{"formula": "rutile stannic oxide (110)", "sg": "P42/mnm", "xc": "HSE06, as a correction to r²SCAN+rVV10", "IP (HSE06) [eV]": 9.24, "electron affinity χ calculated with HSE06 [eV]": 6.11, "observed": "SnO2 (P42/mnm): ionisation energy 7.9 eV, electron affinity 4.8 eV"}
{"formula": "GaGd3O6", "sg": "Cmc21", "case": "carriers: electrons", "xc": "HSE06", "remark": "without spin-orbit coupling", "smallest principal electron effective mass (HSE06) [m0]": 0.46, "HSE06 electron effective mass along the heaviest direction [m0]": 0.48, "assured conduction-band density of states effective mass at the HSE06 level [m0]": 0.45, "electron complexity factor (HSE06)": 1, "assured Nv*K* for electrons (HSE06)": 1, "minimum vertical separation between the two lowest conduction bands near the CBM (HSE06) [eV]": 0.96}
{"formula": "LaTaON2", "sg": "Fmmm", "xc": "a search for surface states (r²SCAN)", "remark": "may differ on a face or cut of like energy; the crystal distorts in a learned potential", "theoretical extent of unoccupied surface states into the band gap [eV]": 0.00, "theoretical extent of occupied surface states into the band gap [eV]": 0.00, "theoretical total in-gap energy width of surface states [eV]": 0.00}
{"formula": "Hf3CP", "sg": "Cmcm", "case": "(011) surface", "xc": "r2SCAN", "surface energy γ [J m-2]": 2.14}
{"formula": "BiLa3O2 (20-1)", "sg": "C2/m", "xc": "r²SCAN+rVV10", "surface energy γ [J m-2]": 0.72}
{"formula": "NbSiO4", "sg": "I41/amd", "case": "lithium at an interstitial site", "xc": "r2SCAN", "binding energy (BE) of one additional Li atom [eV]": -0.16, "intercalation voltage for one added Li atom [V]": -0.16, "relaxation volume Ω_rel of an interstitial lithium atom [Å³]": 7.7, "Li-induced change in net cell magnetic moment (one atom added) [μ_B]": 1}
{"formula": "Al3Fe4Si", "sg": "C2/m", "xc": "r2SCAN", "volume per atom [Å³/atom]": 11.7}
{"formula": "Hf4N", "sg": "Pm-3m", "xc": "r²SCAN, with faces that a learned potential relaxed and DFT didn't", "energy of formation of a 5 nm nanocrystal based on surface slabs optimised with an ML potential instead of DFT [eV atom⁻¹]": -0.451}
{"formula": "AlNi6Co (111)", "sg": "P4/mmm", "xc": "r2SCAN", "surface energy γ [J m-2]": 2.40}
{"formula": "barium orthogermanate", "sg": "I4/mmm", "xc": "r²SCAN+U", "formation energy per atom [eV atom⁻¹]": -2.65}
{"formula": "Mg2Rh3Al", "sg": "Cmmm", "xc": "r2SCAN", "magnetic moment per atom [Bohr magnetons per atom]": 0.00}
{"formula": "Ba3AlSb3", "sg": "Cmce", "case": "(100) surface", "xc": "r2SCAN", "surface energy γ [J m-2]": 0.34}
{"formula": "Sc3CO2", "sg": "Immm", "xc": "r²SCAN+rVV10", "remark": "79% if the elements aren't told apart", "fraction of the Wulff shape covered by the predominant {hkl} family [%]": 50}
{"formula": "Ag9Mg2Ba", "sg": "I41/amd", "xc": "r2SCAN", "ρ [g/cc]": 7.85, "energy above the convex hull of competing phases [meV atom⁻¹]": 32, "E_coh [eV atom⁻¹]": 2.74, "total density of states (TDOS) at EF [per eV per atom]": 0.38}
{"formula": "ZnZr2As", "sg": "P21/m", "xc": "r2SCAN", "K0 [GPa]": 130}
{"formula": "LiLa2S3", "sg": "Pnma", "xc": "r2SCAN", "volume per atom [Å³/atom]": 22.1}
{"formula": "Pt4Y3Ge6", "sg": "P21/m", "xc": "r2SCAN", "ρ [g/cc]": 9.96, "energy above the convex hull of competing phases [meV atom⁻¹]": 0, "E_coh [eV atom⁻¹]": 5.43, "total density of states (TDOS) at EF [per eV per atom]": 0.34}
{"formula": "PdLa2Sb2", "sg": "P63mc", "xc": "r²SCAN+rVV10", "magnetic moment per atom [Bohr magnetons per atom]": 0.00}
{"formula": "Zr5Ge2Te2", "sg": "Cmce", "xc": "r²SCAN+rVV10", "volume per atom [Å³/atom]": 21.2}
{"formula": "Mo7Zr4TeO32", "sg": "P1", "xc": "r²SCANh", "theoretical energy band gap [eV]": 4.07}
{"formula": "Zr3GeN", "sg": "Cmcm", "case": "compare: mixture", "xc": "LDA against the same mixture relaxed again", "E(compound) − E(competing-phase mixture) in DFT-LDA [meV atom⁻¹]": -47}
{"formula": "In2Mg2S5", "sg": "P-3m1", "xc": "rev-vdW-DF2", "formation energy per atom [eV atom⁻¹]": -1.01}
{"formula": "AlSc3N2", "sg": "P63/mmc", "xc": "PBEsol", "K0 [GPa]": 133}
{"formula": "In2Ti5N3", "sg": "R-3m", "xc": "PBEsol", "K0 [GPa]": 167}
{"formula": "HfSeS", "sg": "P3m1", "xc": "G0W0 with spin-orbit coupling", "theoretical energy band gap [eV]": 1.67}
{"formula": "Hf4CaN6", "sg": "Cmcm", "xc": "a search for surface states (r²SCAN)", "theoretical extent of unoccupied surface states into the band gap [eV]": 0.00, "theoretical extent of occupied surface states into the band gap [eV]": 0.42, "theoretical total in-gap energy width of surface states [eV]": 0.42}
{"formula": "Pt2Si3", "sg": "P63/mmc", "case": "dilute Zn impurity", "xc": "r2SCAN", "solution enthalpy ΔH_sol of zinc [eV]": -0.59, "E_sol(Zn) at the solubility limit [eV]": -0.18, "Zn-induced volume change per dopant atom [Å³]": 1.0, "binding energy Eb of the Zn–vacancy pair [eV]": -0.30}
{"formula": "Pr3Si6N11", "sg": "P4bm", "xc": "HSE06", "remark": "4f levels left out", "theoretical energy band gap [eV]": 4.06}
{"formula": "rock salt hafnium monoboride", "xc": "r2SCAN", "formation energy per atom [eV atom⁻¹]": -0.47, "observed": "HfB (phase not stated): formation enthalpy -47 kcal/mol (298 K)"}
{"formula": "La2BaO4", "sg": "Fd-3m", "xc": "r²SCAN+rVV10, Reuss's bound at 300 K", "BR (300 K, r2SCAN) [GPa]": 92.7}
{"formula": "Na5K2", "sg": "R-3m", "xc": "r2SCAN", "K0 [GPa]": 6}
{"formula": "CsSbI4", "sg": "C2/c", "case": "(001) surface", "xc": "r²SCAN+rVV10", "surface energy γ [J m-2]": 0.21}